When the gas-phase reaction TiF3(OH) → TiF2(OH) + F is calculated with a collision-limit estimate on r2SCAN-D4//PBE0-D3(BJ) (remark: not checked against measurements), the log10 of an upper bound on the high-pressure rate constant in s⁻¹ (200 °C) is -47.1, the log10 of an upper bound on the high-pressure rate constant in s⁻¹ (300 °C) is -35.9 and the log10 of an upper bound on the high-pressure rate constant in s⁻¹ (400 °C) is -28.0.
We ran a collision-limit estimate on CCSD(T)//PBE0-D3(BJ) on the gas-phase reaction GeCl3(OPh) → GeCl3 + OPh (remark: not checked against measurements) and found that its log10 of an upper bound on the high-pressure rate constant in s⁻¹ (200 °C) is -12.6, its log10 of an upper bound on the high-pressure rate constant in s⁻¹ (300 °C) is -6.9 and its log10 of an upper bound on the high-pressure rate constant in s⁻¹ (400 °C) is -2.9.
We ran a collision-limit estimate on ωB97M(2)//PBE0-D3(BJ) on the gas-phase reaction SiMeF3 → SiF3 + Me (remark: not checked against measurements) and found that its log10 of an upper bound on the high-pressure rate constant in s⁻¹ (200 °C) is -29.0, its log10 of an upper bound on the high-pressure rate constant in s⁻¹ (300 °C) is -20.7 and its log10 of an upper bound on the high-pressure rate constant in s⁻¹ (400 °C) is -14.9.
When the gas-phase reaction BH2(NHMe) → BH2 + NHMe is calculated with a collision-limit estimate on CCSD(T)//PBE0-D3(BJ) (remark: not checked against measurements), the log10 of an upper bound on the high-pressure rate constant in s⁻¹ (200 °C) is -43.9, the log10 of an upper bound on the high-pressure rate constant in s⁻¹ (300 °C) is -32.9 and the log10 of an upper bound on the high-pressure rate constant in s⁻¹ (400 °C) is -25.1.
We ran a collision-limit estimate on CCSD(T)//PBE0-D3(BJ) on the gas-phase reaction Ge(OH)2 → Ge(OH) + OH (remark: not checked against measurements) and found that its log10 of an upper bound on the high-pressure rate constant in s⁻¹ (200 °C) is -31.1, its log10 of an upper bound on the high-pressure rate constant in s⁻¹ (300 °C) is -22.6 and its log10 of an upper bound on the high-pressure rate constant in s⁻¹ (400 °C) is -16.6.
When the gas-phase reaction MoCl5(NHMe) → MoCl5 + NHMe is calculated with a collision-limit estimate on ωB97M(2)//PBE0-D3(BJ) (remark: not checked against measurements), the log10 of an upper bound on the high-pressure rate constant in s⁻¹ (200 °C) is 0.5, the log10 of an upper bound on the high-pressure rate constant in s⁻¹ (300 °C) is 3.7 and the log10 of an upper bound on the high-pressure rate constant in s⁻¹ (400 °C) is 6.0.
We ran a collision-limit estimate on ωB97M-V//PBE0-D3(BJ) on the gas-phase reaction TiF → Ti + F (remark: not checked against measurements; a ground state's spin is unsure) and found that its log10 of an upper bound on the high-pressure rate constant in s⁻¹ (200 °C) is -46.4, its log10 of an upper bound on the high-pressure rate constant in s⁻¹ (300 °C) is -35.7 and its log10 of an upper bound on the high-pressure rate constant in s⁻¹ (400 °C) is -28.1.
We ran a collision-limit estimate on PBE0-D3(BJ) on the gas-phase reaction Pd(PMe3)3 → Pd(PMe3)2 + PMe3 (remark: not checked against measurements) and found that its log10 of an upper bound on the high-pressure rate constant in s⁻¹ (200 °C) is 8.0, its log10 of an upper bound on the high-pressure rate constant in s⁻¹ (300 °C) is 9.8 and its log10 of an upper bound on the high-pressure rate constant in s⁻¹ (400 °C) is 11.0.
We ran a collision-limit estimate on CCSD(T)//PBE0-D3(BJ) on the gas-phase reaction Mg(vinyl)2 → Mg(vinyl) + vinyl (remark: not checked against measurements) and found that its log10 of an upper bound on the high-pressure rate constant in s⁻¹ (200 °C) is -15.1, its log10 of an upper bound on the high-pressure rate constant in s⁻¹ (300 °C) is -9.3 and its log10 of an upper bound on the high-pressure rate constant in s⁻¹ (400 °C) is -5.2.
When the gas-phase reaction ZnH(OH) → Zn(OH) + H is calculated with a collision-limit estimate on ωB97M(2)//PBE0-D3(BJ) (remark: not checked against measurements), the log10 of an upper bound on the high-pressure rate constant in s⁻¹ (200 °C) is -21.1, the log10 of an upper bound on the high-pressure rate constant in s⁻¹ (300 °C) is -14.5 and the log10 of an upper bound on the high-pressure rate constant in s⁻¹ (400 °C) is -9.9.
We ran a collision-limit estimate on ωB97M-V//PBE0-D3(BJ) on the gas-phase reaction NbBr2 → NbBr + Br (remark: not checked against measurements) and found that its log10 of an upper bound on the high-pressure rate constant in s⁻¹ (200 °C) is -29.5, its log10 of an upper bound on the high-pressure rate constant in s⁻¹ (300 °C) is -21.6 and its log10 of an upper bound on the high-pressure rate constant in s⁻¹ (400 °C) is -16.0.
When the gas-phase reaction IrH(PF3)4 → IrH(PF3)3 + PF3 is calculated with a collision-limit estimate on CCSD(T)//PBE0-D3(BJ) (remark: not checked against measurements), the log10 of an upper bound on the high-pressure rate constant in s⁻¹ (200 °C) is 2.7, the log10 of an upper bound on the high-pressure rate constant in s⁻¹ (300 °C) is 5.8 and the log10 of an upper bound on the high-pressure rate constant in s⁻¹ (400 °C) is 8.0.